1. Ge2SeTe, two-dimensional structure, +1.5% uniaxial strain along a shortest lattice vector: GGA-PBEsol computed Eg 0.60 eV
2. Cd2LaRh [Cmcm], +3% uniaxial strain along [010], other dimensions held: TM computed Eg 0.00 eV
3. BaNiCl6 [R-3m], at 2 GPa: GGA-PBEsol computed Eg 0.00 eV
4. ZnPb4S2Se3 [I-4m2]: r²SCAN computed Eg 0.44 eV
5. BaRhAsO6 [P-31c]: HSE computed Eg 1.58 eV
6. Cd2Mg6S5Te3 [P3m1], +0.5% biaxial strain in the (0001) plane: r²SCAN+rVV10 computed Eg 0.98 eV
7. LaY3Co2In2 [Cm]: GGA-PBEsol computed Eg 0.00 eV
8. Al4GaNP4 [Imm2], +2% uniaxial strain along [001], other dimensions held: DFT-LDA computed Eg 0.47 eV
9. Sn4S3Te [Amm2], on the lattice of Pb4S3Te: GGA-PBEsol computed Eg 0.00 eV
10. LaYbH2O4 [Pm], -1.6% biaxial strain in the (100) plane: HSE (remark: 4f levels left out) computed Eg 5.49 eV
11. In4AlPSb4 [R3m]: HISS (remark: doubtful) computed Eg 0.27 eV
12. BeMn3Te4 [P-4m2], +2.25% uniaxial strain along [110]: EV93 computed Eg 1.25 eV
13. Ti2Ta2Cr2C3 [C2/m], on the lattice of Ti2Ta2Nb2C3: r²SCAN computed Eg 0.00 eV
14. Cd7BeS6Se2 [P3m1], -2% biaxial strain in the (11-20) plane: GLLB-SC computed Eg 1.72 eV
15. Cu2HgPbS4 [I-42m]: GGA-PBEsol computed Eg 0.00 eV
16. Hf3ZrO8 [P-4m2]: GW (G₀W₀@PBE) computed Eg 6.06 eV
17. TiPtS2Se2 [P-3m1], on the lattice of TiSnS2Se2: HSE computed Eg 0.60 eV
18. Sc2SeTe2 [R-3m]: MN12-L computed Eg 0.72 eV
19. BaSrIn2Al2Te8 [P422]: GGA-PBEsol computed Eg 0.77 eV
20. MgCo3V4O12 [Im-3]: HSE (remark: doubtful: the run may have ended in a false, metastable or unconverged electronic or spin state) computed Eg 0.00 eV
21. RuCoNiCu2Al5 [Amm2], -3.6% uniaxial strain along [001], other dimensions held: HSE computed Eg 0.00 eV
22. HCdOF [Pmn2_1]: r²SCAN computed Eg 2.47 eV
23. In3GaAs3P [P4/mmm], +2.4% biaxial strain in the (001) plane, other dimensions held: HSE computed Eg 0.00 eV
24. CsNaBi2Ti4O12 [Amm2]: DD-RSH-CAM computed Eg 5.31 eV
25. Ti2TaSn [P4_2/mmc], +2% biaxial strain in the (001) plane: HSE computed Eg 0.00 eV
26. Mg4SiGe3P2As6 [P1], -0.75% uniaxial strain along [001]: r²SCAN computed Eg 1.56 eV
27. HfTi5C4 [P3m1], at 4 GPa: DFT-LDA computed Eg 0.00 eV
28. CaAt2 [P-3m1], +3% biaxial strain in the (0001) plane, other dimensions held: CAM-B3LYP computed Eg 6.39 eV
29. TlNa2AgO2 [I4/mmm]: MS0 computed Eg 0.00 eV
30. CaPt2ZnSi [P4/nmm]: GGA-PBEsol computed Eg 0.00 eV
31. rock salt cadmium(II) sulfide, at 2.5 GPa: HSE computed Eg 1.24 eV [experiment: CdS (wurtzite, P63mc) at ambient pressure: band gap 2.41 eV (300 K)]
32. Ni3B (trinickel boride) [I-42m], on the lattice of Fe3B: HSE computed Eg 0.00 eV [experiment: unstrained Ni3B (Pnma): band gap 0 eV (a metal, no gap)]